Relaxed structures from a DFT study of the aqueous cleavage of the Al-N bond of AlF2(H2O)-NHAl(OH)2(H2O) (a cluster model of AlN) by H2O2 (keeping its O-O bond); 3 further explicit waters

They can include metastable forms and fragments. Learned potentials proposed many of the starting structures.

The reactants' complex (2 Al, 2 F, 15 H, 1 N and 9 O atoms, singlet), relaxed in B3LYP-D4 in a continuum of water:
29
pbc="F F F"
O -1.122 -2.257 -0.11
Al -0.616 -0.798 -0.916
O -0.895 -0.616 -2.629
O -1.487 0.631 -0.211
N 1.245 -0.662 -0.506
Al 1.931 0.439 0.875
O 1.1 0.061 2.375
F 3.606 0.172 1.008
F 1.703 2.066 0.393
O 0.576 -3.185 1.697
O 0.172 -2.431 2.86
O -1.528 0.711 2.364
O -0.507 2.854 -1.036
O -0.178 1.839 -3.543
H -2.055 -2.508 -0.064
H -0.574 -1.309 -3.222
H -1.579 0.666 0.805
H -1.171 1.555 -0.524
H 1.578 -1.618 -0.32
H 1.516 0.359 3.197
H 1.728 -0.387 -1.372
H -0.104 -2.91 1.015
H 0.556 -1.528 2.684
H -0.571 0.466 2.47
H -2.027 -0.026 2.748
H -0.35 2.602 -1.982
H 0.36 2.746 -0.593
H -0.841 2.147 -4.18
H -0.466 0.924 -3.284

The products' complex (2 Al, 2 F, 15 H, 1 N and 9 O atoms, singlet), relaxed in B3LYP-D4 in a continuum of water:
29
pbc="F F F"
O -1.145 -3.291 1.076
Al -0.213 -2.071 0.279
O 1.037 -2.503 -0.861
O -1.385 -1.095 -0.69
N 0.558 -0.872 1.581
Al -2 1.9 1.063
O -2.954 0.533 0.508
F -2.941 3.226 1.556
F -1.088 1.361 2.403
O 0.164 3.175 0.202
O -0.924 2.341 -0.291
O -0.411 0.633 -2.315
O 2.096 1.272 0.263
O 2.147 -0.31 -1.943
H -0.741 -3.832 1.766
H 1.639 -3.229 -0.647
H -3.793 0.689 0.052
H -0.995 -0.474 -1.412
H 1.209 -0.187 1.156
H -0.143 -0.3 2.074
H -2.079 -0.514 -0.204
H 0.916 2.523 0.225
H 1.086 -1.379 2.299
H -0.511 1.356 -1.644
H 0.547 0.407 -2.316
H 2.976 1.544 0.565
H 2.24 0.771 -0.578
H 2.865 -0.483 -2.569
H 1.842 -1.193 -1.596

An intermediate (2 Al, 2 F, 15 H, 1 N and 9 O atoms, singlet), relaxed in B3LYP-D4 in a continuum of water:
29
pbc="F F F"
O 3.697 1.109 0.003
Al 2.186 0.273 0.122
O 2.05 -1.197 1.065
O 1.52 -0.073 -1.547
N 0.909 1.394 0.969
Al -0.948 0.831 0.987
O -0.34 -0.709 2.038
F -1.877 1.481 2.276
F -1.361 2.067 -0.256
O -2.77 0.016 -1.01
O -1.837 -0.455 -0.004
O -0.207 -1.978 -1.481
O 0.183 1.953 -2.486
O -2.362 -2.505 1.691
H 4.441 0.696 -0.456
H 2.349 -2.051 0.725
H 1.056 0.713 -1.991
H 0.868 -0.86 -1.599
H 0.959 2.335 0.567
H -0.985 -1.457 2.11
H 0.542 -1.087 1.743
H -2.508 0.957 -1.101
H 1.213 1.508 1.944
H -0.866 -1.478 -0.924
H -0.657 -2.163 -2.319
H -0.392 2.125 -1.706
H 0.717 2.756 -2.595
H -2.452 -1.838 0.97
H -3.13 -2.363 2.266

An intermediate (2 Al, 2 F, 15 H, 1 N and 9 O atoms, singlet), relaxed in B3LYP-D4 in a continuum of water:
29
pbc="F F F"
O -1.566 -1.842 -0.584
Al -0.526 -1.495 1.077
O 0.097 2.592 -2.208
O 0.542 -1.049 2.703
N 0.807 -0.76 -0.079
Al 0.478 0.889 -1.15
O -1.068 1.497 -0.089
F 1.541 1.894 -0.125
F 1.733 0.481 -2.361
O -0.873 0.022 -2.196
O -0.36 -0.685 -3.365
O -1.764 -0.299 1.585
O -0.54 -3.177 1.596
O 1.397 1.438 2.502
H -2.525 -1.945 -0.492
H -0.155 2.458 -3.136
H 1.493 1.64 1.539
H 1.034 -1.466 -0.786
H 1.686 -0.622 0.426
H 0.594 -0.445 -3.33
H 0.921 -0.117 2.692
H -1.397 -1.113 -1.29
H -0.96 -3.804 0.992
H -1.693 0.028 2.492
H -1.436 0.85 0.612
H -1.823 1.815 -0.608
H 1.276 -1.649 2.908
H 2.262 1.628 2.895
H 0.825 3.236 -2.22

An intermediate (2 Al, 2 F, 15 H, 1 N and 9 O atoms, singlet), relaxed in B3LYP-D4 in a continuum of water:
29
pbc="F F F"
O 1.912 1.598 -2.315
Al 0.648 1.431 -1.127
O -0.804 2.41 -1.405
O 1.327 1.659 0.501
N -0.107 -0.301 -0.938
Al -1.561 -0.702 0.371
O -0.754 -2.414 0.779
F -2.611 -1.33 -0.936
F -2.755 -0.98 1.637
O -3.672 1.006 -0.78
O -2.461 1.131 -0.009
O 1.825 -2.69 0.844
O -0.499 0.249 1.712
O 3.08 -0.316 1.151
H 1.67 1.603 -3.251
H -0.768 3.376 -1.372
H 1.611 2.535 0.796
H 2.482 0.435 0.905
H 0.673 -0.944 -0.761
H 0.254 -2.529 0.817
H -1.125 -2.855 1.559
H -3.566 0.081 -1.117
H -1.863 1.754 -0.586
H 2.297 -1.816 0.921
H 2.148 -3.087 0.021
H -0.975 0.649 2.455
H 0.222 0.885 1.411
H 3.846 -0.232 0.562
H -0.477 -0.605 -1.844

The products' complex (2 Al, 2 F, 15 H, 1 N and 9 O atoms, singlet), relaxed in B3LYP-D4 in a continuum of water:
29
pbc="F F F"
O 0.467 -4.322 -0.673
Al 0.272 -2.596 -0.649
O 1.815 -1.762 -0.517
O -0.51 -1.812 -2.018
N -0.764 -2.042 0.892
Al 0.185 1.875 -0.613
O -0.033 0.721 -2.167
F -1.246 2.844 -1.068
F 1.361 2.843 -1.498
O -2.328 0.888 0.219
O -0.899 0.741 0.449
O 1.627 0.747 0.093
O 0.491 3.067 0.968
O -0.373 1.477 2.951
H -0.315 -4.888 -0.72
H 2.518 -2.17 0.008
H 0.638 0.828 -2.858
H -1.435 -2.014 -2.218
H -0.331 -2.283 1.789
H -0.843 -1.002 0.845
H -0.239 -0.273 -2.099
H -2.349 1.721 -0.304
H -1.715 -2.423 0.912
H 2.513 1.132 0.022
H 1.71 -0.235 -0.16
H 0.266 2.649 1.842
H 1.38 3.445 1.053
H -0.696 1.07 2.1
H -1.168 1.773 3.419

The reactants' complex (2 Al, 2 F, 15 H, 1 N and 9 O atoms, singlet), relaxed in B3LYP-D4 in a continuum of water:
29
pbc="F F F"
O 1.998 0.267 -1.149
Al 0.513 1.135 -1.637
O 0.603 1.662 -3.306
O 0.125 2.525 -0.623
N -0.874 -0.102 -1.277
Al -0.899 -1.349 0.276
O -0.088 -0.134 1.547
F -2.493 -0.751 0.844
F -1.504 -2.724 -0.649
O -2.722 1.899 0.889
O -1.42 2.215 1.427
O 2.469 0.566 1.482
O -0.804 -2.65 1.823
O 0.957 -1.907 -0.127
H 2.752 0.267 -1.756
H 0.934 1.036 -3.964
H 0.655 3.331 -0.675
H 1.009 -2.693 -0.694
H -0.961 -0.713 -2.096
H -0.563 0.731 1.644
H 0.891 0.076 1.565
H -2.714 0.906 0.871
H -0.862 2.417 0.601
H 2.473 0.504 0.491
H -1.476 -3.351 1.823
H 3.073 -0.128 1.787
H -0.805 -2.265 2.714
H 1.495 -1.182 -0.575
H -1.762 0.411 -1.258
